Calculated properties

Calculations on N replacing O (N(O)) in anatase TiO₂ (total spin moment of 2 μB in the +3 charge state and 1 μB in the +2 charge state, with a metastable structure in the +3 charge state) with DD-r2SCAN (remark: one charge is never the lowest (negative U)) yield a triple donor level (2+/3+) above E_v of 1.46 eV and a triple donor level (2+/3+) below E_c of 2.51 eV.
With r²SCAN, we obtain for the Be-C pair (Be(Ga)–C(O)) in beta-Ga₂O₃ (charge +1, at a 4-fold site of Ga, 4-fold site of Ga and a 3-fold site of O, C1 symmetry, local vibrational mode: the 2nd highest of 3, shared by the defect's Be and C) (remark: its lab check passed, but had no case like this) a Δω_harm (¹²C→¹³C at defect C) of -6.4 1/cm and a ¹⁶O → ¹⁸O isotope shift of the harmonic frequency for an O atom 1.51 Å from the defect Be atom of -8.0 1/cm.
Calculations on hcp Ru Σ7 (213̄0)[0001] symmetrical tilt grain boundary with As impurity (substitutional at the most compressed Ru site, one solute per 0.61 nm²) with r²SCAN (remark: this method missed its lab check) yield a dopant or impurity segregation energy, bulk Ru substitutional site as zero (negative if trapped) of -1.56 eV.
Calculations on a Si atom (in H8NSi3; bonded to 2 H and N, and to O of the surface; Si-N 1.76 Å, Si-surface O 1.69 Å) of reacted trisilylamine (split into H8NSi3 (on O and Zn) and H (on Zn)) on hydroxyl-covered wurtzite-type ZnO(0001) bearing 5.6 bridge-bonded OH groups per square nanometer (at a coverage of 0.92/nm²) with PBEsol ΔSCF on r2SCAN+rVV10 geometries (remark: not checked against measurements; the slab has an unscreened polarization field; other products may be lower) yield a Si 2p3/2 XPS chemical shift vs. the Si atom bonded to 3 H and N in the free SiH₃(NSi₂H₆) molecule of -2.25 eV.
Calculations on the aqueous cleavage of the In-N bond of In(OH)F(H2O)-NHIn(OH)2(H2O) (a cluster model of InN) by HCl (3 further explicit waters, etchant at 1 mol/L, its parts already together, a path on which the metal first binds the new group) with LC-ωPBE-D3(BJ)/SMD//B3LYP-D4 (remark: this method missed its lab check; includes the metal's uptake of water; the metal may hold too few waters; forms with a further bridge, which can be much lower, were left out) yield a Gibbs free energy of the reactant complex relative to the separated reactants at 25 °C of -83.1 kJ/mol, a G(intermediate) − G(separated reactants) at 25 °C (bond intact, new non-aqua ligand on the metal) of -101.6 kJ/mol, a ΔG‡ of the second TS (In–N scission with H transfer, 25 °C) measured from the separated reactants of -35.0 kJ/mol and a ΔG of the product complex vs. separated reactants (25 °C) of -112.9 kJ/mol.
With ωB97M-V//ωB97X-D3(BJ), we obtain for the gas-phase dissociative ionization e⁻ + SiH(NMe2)3 → SiH(NMe2)2 + NMe2⁺ (rearranged) + 2 e⁻ (remark: not checked against measurements) a thermochemical threshold at 0 K of 9.96 eV.
With TASK, we obtain for a V_S–F complex near the a-Al₂O₃/1L-MoS₂ interface (distance to interface 1 = 1.5 Å, in 1L-MoS₂) (remark: one site in one model; the same calculation in HSE06 missed its lab check) a trap energy above the valence band of 1L MoS₂, +1/0 transition of 1.41 eV.
Calculations on atomic N adsorbed on chlorinated α-Al2O3(0001), with 5.1 terminal Cl and 5.1 bridging OH per nm² (coverage 0.73 per nm², reacted: NHCl (with HCl from the surface, on Al)) with RPBE-D3//r2SCAN+rVV10 (remark: not checked against measurements; other products may be lower) yield an adsorption energy of the reacted state relative to the gas-phase molecule (negative if exothermic) of -2.09 eV.
Calculations on a substrate-free ZrO₂ film 12 cation layers thick, cut parallel to the (210) plane of the antipolar Pbca crystal (indexed with a = 10.1 Å, b = 5.3 Å, c = 5.1 Å, no adsorbates) with r2SCAN+rVV10 (remark: not checked against measurements) yield an average cation Bader charge in cation layer 1 from the surface (averaged over both surfaces) of 2.59 e, an average cation Bader charge in cation layer 2 from the surface (averaged over both surfaces) of 2.66 e, an average cation Bader charge in cation layer 3 from the surface (averaged over both surfaces) of 2.68 e, an average cation Bader charge in cation layer 4 from the surface (averaged over both surfaces) of 2.68 e, an average cation Bader charge in cation layer 5 from the surface (averaged over both surfaces) of 2.68 e and an average cation Bader charge in cation layer 6 from the surface (averaged over both surfaces) of 2.68 e.
With PBEsol ΔSCF on HSE06 geometries, we obtain for a Si atom (bonded to 3 O at 1.58 to 1.68 Å and 1 Si at 2.33 Å; 1.4 Å from the defect's centre; 1.6 Å into the amorphous SiO2 from the interface) at an O vacancy (charge 0; 2.0 Å into the amorphous SiO2 from the interface) in a stack of SiO₂ film on (112̄0)-oriented 4H-SiC (remark: atoms' shifts narrowly missed their lab check; one small model of the interface; the frozen core made Si's shifts 12% too large in test molecules; includes this model's interface dipole) a Si 2p binding energy minus its average over interior sites of the 4H-SiC without the defect of 1.11 eV, an initial-state component of the Si 2p binding-energy shift, referenced to the average peak position inside pristine 4H-SiC of 0.45 eV and a total minus initial-state Si 2p core-level shift, both referenced to the mean line inside defect-free 4H-SiC of 0.66 eV.
Calculations on Ar at an interstitial site (Arᵢ) in TiAl (#123) (Ar partial pressure 1 bar, compound phases not considered) with r2SCAN+rVV10 on rescaled r2SCAN geometries (remark: not checked against measurements; run without spin, though r2SCAN would give the crystal moments) yield a base-10 logarithm of the solid solubility of argon at 100 °C in atoms per matrix atom of -120.3, a base-10 logarithm of the solid solubility of argon at 400 °C in atoms per matrix atom of -69.8 and a base-10 logarithm of the solid solubility of argon at 800 °C in atoms per matrix atom of -46.4.
Calculations on a Ga atom (bonded to 5 O; 3.84 Å from the defect) at an O vacancy holding one H (charge -1; as H on metal; the missing O was bonded to 1 In, 1 Ga and 1 Zn; nearest metals Ga at 1.8 Å, Zn at 1.9 Å, Zn at 2.5 Å, In at 2.7 Å and Ga at 3.6 Å) in a-InGaZnO (In:Ga:Zn = 2:1:2) with r²SCAN (remark: such values missed their lab check; a learned potential made the glass; it may ionize in a larger cell; metals trap two of the electrons, and in HSE06 such forms are almost never as stable as charge +1) yield a ⁷¹Ga NMR quadrupolar coupling parameter C_Q of -20.3 MHz and an electric field gradient asymmetry parameter of 0.82.